Simulation summary

r²SCAN on r²SCAN+rVV10 geometries gives a surface O atom (bonded to 2 Y, and to Si of the adsorbate; 0.1 Å above the adsorbate-free surface's top heavy atom) beside reacted SiMe3Cl (split into C3H9Si (on O) and Cl (on Y)) on hydroxylated bixbyite Y2O3(111) surface with 3.1 bridging OH groups per nm² (coverage 0.52 per nm²) (remark: other products may be lower) a Bader charge of O (ground state) of -1.59 e and a Bader charge of O (with the core hole, counting its charge) of -0.91 e. r²SCAN gives N_O-Ta_Hf in ordered Hf0.5Zr0.5O2 (Pc, no. 7) (polar orthorhombic phase, Hf and Zr in alternate (001) planes, charge +2, on the O site with 2 Hf at 2.04 to 2.13 Å and 1 Zr at 2.17 Å, atom: O with 1 N at 1.55 Å, 1 Ta at 1.97 Å and 1 Zr at 2.23 Å, 1.5 Å from the defect) a Bader charge of O (ground state) of -0.90 e and a change in the Bader charge of O (from the perfect crystal) of 0.42 e. r²SCAN on r²SCAN+rVV10 geometries predicts that an O atom (bonded to H and C, and to Cu of the surface; donating an H bond to O) of intact adsorbed acetylacetone (enol) on uncovered (100) face of copper (coverage 0.99 per nm²) has a Bader charge of O (ground state) of -1.22 e, a Bader charge of O (with the core hole, counting its charge) of -0.79 e and an adsorbate's gain of Bader electrons with the core hole (which overstates the charge transfer) of 0.72. r²SCAN predicts that La on Hf's site next to Sn on Hf's site in monoclinic HfO2 (P21/c) (charge -1) has a Bader charge of O (one atom 4.3 Å from the defect's centre) of -1.35 e and a Bader charge of Hf (one atom 4.6 Å from the defect's centre) of 2.63 e. r²SCAN predicts that lithium tantalate (R3c, no. 161) (LiNbO3-type structure) has a Bader charge of O (on the site beside 2 Ta and 2 Li) of -1.29 e. r²SCAN on r²SCAN+rVV10 geometries predicts that a surface O atom (bonded to 3 Zr, and to Hf of the adsorbate; 1.3 Å below the adsorbate-free surface's top heavy atom) beside the adsorbed product of the step O-H* + O-HfCl3* → (O)2HfCl2* + HCl (earlier: HfCl4 binds at O-H and loses Cl as HCl) on hydroxylated monoclinic ZrO2(-111) surface (4.5 bridging OH/nm²) (coverage 0.75 per nm²) (remark: the product may have lower forms) has a Bader charge of O (ground state) of -1.35 e and a Bader charge of O (with the core hole, counting its charge) of -0.83 e. r²SCAN gives B_Be-H_i in wurtzite beryllium oxide (charge 0, atom: O with 1 B at 1.52 Å and 3 Be at 1.67 to 1.73 Å, 1.5 Å from the defect) a Bader charge of O (ground state) of -1.68 e and a change in the Bader charge of O (from the perfect crystal) of 0.04 e. r²SCAN on r²SCAN+rVV10 geometries gives an O atom (in C4H10GaO3; bonded to 2 O; accepting an H bond from O) of the adsorbed product of the step O-GaEt2* + O3 → O-GaEt(CH2CH2-OOOH)* (earlier: GaEt3 binds at O-H and loses Et as C2H6) on hydroxyl-covered β-Ga2O3(010) slab with 5.8 terminal and 5.8 bridging OH per nm² of surface (coverage 0.73 per nm²) (remark: the product may have lower forms) a Bader charge of O (ground state) of -0.09 e.